DFT results

Y5Si2B8 [P4/mbm, #127]
functional: r²SCAN
intensity reflection coefficient at 450 nm: 39 %
intensity reflection coefficient at 550 nm: 43 %
intensity reflection coefficient at 633 nm: 45 %
intensity reflection coefficient at 650 nm: 44 %

LiYPt2Ga2 [P-3m1]
functional: r²SCAN
worst-axis ρ0λ: 14.0 ×10⁻¹⁶ Ω m²

TiV4W5 [P4/mmm]
functional: r²SCAN
DOS at the Fermi level: 1.01 per eV per atom

BaZn(SeO3)2 [P21/c, #14]
functional: r²SCAN
elastic constant C46: -1.4 GPa

NOF (nitrosyl fluoride) [P212121, #19]
functional: r2SCAN+rVV10
avg. Bader charge (N): 0.86 e
avg. Bader charge (O): -0.37 e
avg. Bader charge (F): -0.50 e

Ca3CuIrO6 [C2/c, #15]
functional: r²SCAN
elastic constant C46: 5.8 GPa

K3IrF7 [Cm]
functional: HSE06
theoretical Eg^dir: 2.27 eV

Cs2KZrCl6 [Fm-3m, #225]
functional: r2SCAN+rVV10
NN Zr–Cl separation: 2.54 angstrom
NN K–Cl separation: 2.92 angstrom
NN Cs–Cl separation: 3.86 angstrom

Ca2AgAu4Ga3 [P-4m2, #115]
functional: r²SCAN
worst-axis ρ0λ: 20.0 ×10⁻¹⁶ Ω m²

Sr2MnCrCmO7 [I4mm, #107]
functional: r2SCAN+U
magnetic moment at the Mn site: 2.86 μ_B
magnetic moment at the Cr site: -2.15 μ_B
Cm magnetic moment: 6.64 μ_B

Sc9S2 [Cmc21, #36]
functional: r²SCAN
net magnetic moment μ: 0.0 Bohr magnetons per atom

Ba2Ag4Ga3Sn [P-4m2, #115]
functional: r²SCAN
Ba 5d partial density of states at the Fermi level per eV per Ba atom: 0.73
Ag 4d partial density of states at the Fermi level per eV per Ag atom: 0.081
Ga 4s partial density of states at the Fermi level per eV per Ga atom: 0.061
Ga 4p partial density of states at the Fermi level per eV per Ga atom: 0.95
Sn 5s partial density of states at the Fermi level per eV per Sn atom: 0.045
Sn 5p partial density of states at the Fermi level per eV per Sn atom: 0.50

Sc2TeSe [R3m, #160]
functional: r²SCAN
elastic constant C11: 129 GPa
elastic constant C12: 41.3 GPa
elastic constant C13: 55.5 GPa
elastic constant C33: 144 GPa
elastic constant C44: 56.4 GPa
elastic constant C14: -10.5 GPa

La8Sb3Te4S [R-3m, #166]
functional: r2SCAN+rVV10
bare Drude plasma energy: 2.94 eV
smallest eigenvalue of the unscreened plasma frequency tensor: 2.82 eV
lowest-energy plasmon: 1.39 eV
extent of the optically clear region above the plasmon energy: 0.00 eV
percentage of solar radiation absorbed by an opaque slab: 61 %
light transmittance τv of a 10 nm layer: 57 %

Ni5Zn2B2 [Cmce, #64]
functional: r²SCAN
Vzz(Zn): -4.54 ×10²¹ V/m²
Zn quadrupolar asymmetry parameter ηQ: 0.59
magnitude of the Zn quadrupole coupling constant: 13.4 MHz
position of the highest-frequency peak in the zinc NQR spectrum: 3.79 MHz
Vzz(B): 0.08 ×10²¹ V/m²
B quadrupolar asymmetry parameter ηQ: 0.67

Pt2Cu5 [C2/m, #12]
functional: r²SCAN
intensity reflection coefficient at 450 nm: 56 %
intensity reflection coefficient at 550 nm: 62 %
intensity reflection coefficient at 633 nm: 65 %
intensity reflection coefficient at 650 nm: 66 %

BaSrCdAsP [Cmc21, #36]
functional: r2SCAN+rVV10 shifted to the HSE06 gap
theoretical energy difference ΔE (absorption onset minus band gap): 0.25 eV
absorption threshold for vertical transitions at α = 10 μm⁻¹: 2.35 eV
linear absorption coefficient (direct transitions, 589 nm): 6.7 per μm
ideal solar cell efficiency for a 0.5 μm thick absorber with direct absorption only: 25.9 %

Mg3NbRh4 [Pmmm]
functional: r²SCAN
Nb 4d partial density of states at the Fermi level per eV per Nb atom: 0.64
Rh 4d partial density of states at the Fermi level per eV per Rh atom: 0.36

WMo4 [C2/m]
functional: r²SCAN
real part of the relative permittivity at 633 nm: 4.3
imaginary permittivity ε″ at 633 nm: 31

BaLaFeNbO6 [I-4]
functional: r2SCAN+U
effective mass of electrons in the (001) plane: 2.8 m_e
electron effective mass along [001]: 1.9 m_e

Pd6AuIn [C2/m, #12]
functional: r²SCAN
average Bader volume of Pd: 15.7 Å³
average Bader volume of Au: 17.4 Å³
average Bader volume of In: 14.4 Å³

Ca6Pd2N [P21/c]
functional: r²SCAN
elastic constant C11: 59.6 GPa
elastic constant C12: 27.9 GPa
elastic constant C13: 23.9 GPa
elastic constant C22: 56.3 GPa
elastic constant C23: 32.6 GPa
elastic constant C33: 50.8 GPa

Ba3O2S [P-3m1]
functional: r2SCAN + SOC
spin splitting of the valence band: 0.00 meV
coefficient α of the SOC-induced valence-band spin splitting: 0.00 eV Å
magnitude of the conduction-band spin splitting: 0.00 meV
conduction band spin splitting parameter αc: 0.00 eV Å

TiTa2AlC2 [P63/mmc, #194]
functional: r²SCAN
DOS(EF) (with SOC): 0.22 per eV per atom
cohesive energy per atom with spin-orbit coupling (SOC): 7.19 eV/atom

MgCuAu4 [C2/m, #12]
functional: r²SCAN
DOS at the Fermi level: 0.28 per eV per atom

Ni8Pt2Si [C2/m, #12]
functional: r2SCAN + SOC
magnetic anisotropy constant K: 2.11 MJ/m³
magnetocrystalline energy: 0.21 meV per magnetic atom
anisotropy field: 12 T
κ (magnetic hardness): 3.78
theoretical limit of the magnetic energy product (BH)_max: 37 kJ/m³
μ₀M_spin: 0.43 T

CeNF [P4/nmm, #129]
functional: r²SCAN
formation energy per atom: -2.8 eV/atom

Mn3Pd12In [P4/mmm, #123]
functional: r²SCAN
remark: metallic, and in good metals electrons carry most of the heat
bulk-to-shear modulus ratio: 3.17
longitudinal speed of sound: 4.63 km/s
transverse speed of sound: 2.18 km/s
average elastic wave velocity vm: 2.46 km/s
Debye temperature: 296 K
minimal lattice thermal conductivity (k_min): 0.82 W/m·K

Sr2CaCu2O4Cl2 [I4/mmm, #139]
functional: HSE06
theoretical bandgap energy: 2.5 eV

Rb2CaH4 [I4/mmm]
functional: r2SCAN shifted to the HSE06 gap
refractive index n (λ → ∞): 1.64
optical dielectric constant: 2.70
refractive index n (λ = 589 nm): 1.68
Δn (long-wavelength limit): 0.002
refractive-index anisotropy at 589 nm: 0.004
Abbe number Vd: 21

Pt3Au2 [R-3m, #166]
functional: r²SCAN
DOS(EF) (with SOC): 0.95 per eV per atom

GdRu2Si2 [I4/mmm, #139]
functional: r²SCAN
unscreened plasma frequency: 4.73 eV
rms Fermi velocity ⟨v_F²⟩^(1/2): 5.65 ×10⁵ m/s
λ × ρ0: 13.0 ×10⁻¹⁶ Ω m²
ωp,min: 4.14 eV
highest plasma frequency ωp in any direction: 5.73 eV
electrical resistivity times electron mean free path (ρ·λ) for transport along the best axis: 9.19 ×10⁻¹⁶ Ω m²